Benchmark for NaSnS2 (R-3m)

Lattice constant a: expt.: 3.69 Å (trigonal structure) | calculated: r²SCAN 3.872 Å; GGA-PBEsol 3.849 Å